When LaCe5N6 [No. 12] is calculated with r2SCAN meta-GGA, the formation energy is -1.7 eV/atom.